Computed values

formula	case	functional	remark	specific resistance added to the clean boundary's [fΩ m²]	specific resistance [fΩ m²]	mean electron reflection probability [%]	Landauer conductance per area [×10¹⁵ S/m²]
Al-doped Σ7 (321)[-111] symmetric tilt grain boundary of fcc Rh	substituting for Rh, 1.23 solute atoms per nm²	r2SCAN + Landauer transport	this method missed its lab check on pure metals' clean boundaries; may not be converged	-0.008	0.495	53.4	1.078
Cl at the Σ11 (113)[1-10] symmetric tilt grain boundary in bcc Mo	interstitial, 3.04 solute atoms per nm²	r2SCAN + Landauer transport	this method missed its lab check on pure metals' clean boundaries; the solute changed the boundary's structure; may not be converged	0.399	1.26	60.5	0.4815
Co-on-Ru substitutional defect at a CsCl-type RuAl Σ5 (310)[001] symmetric tilt CSL boundary	3.55 solute atoms per nm²	PBEsol + Landauer transport	the same calculation in r2SCAN missed its lab check on pure metals' clean boundaries; what a magnetic solute adds depends strongly on the functional; may not be converged	-0.17	2.08	73.2	0.3523
Cu-decorated (10-11)[1-210] symmetric tilt grain boundary in hcp Ru	substituting for Ru, 7.6 solute atoms per nm²	PBEsol + Landauer transport	the same calculation in r2SCAN missed its lab check on pure metals' clean boundaries; may not be converged	0.127	0.411	39.9	0.9716
Mn at the Σ5 (210)[001] symmetric tilt grain boundary in fcc Cu	substituting for Cu, 1.17 solute atoms per nm²	r2SCAN + Landauer transport	this method missed its lab check on pure metals' clean boundaries; what a magnetic solute adds depends strongly on the functional; may not be converged	0.031	0.172	16.6	0.9648
Al-on-Ni substitutional defect at a CsCl-type NiAl Σ5 (210)[001] symmetric tilt CSL boundary	1.36 solute atoms per nm²	LAK + Landauer transport	the same calculation in r2SCAN missed its lab check on pure metals' clean boundaries; may not be converged	0.075	0.926	48.4	0.5230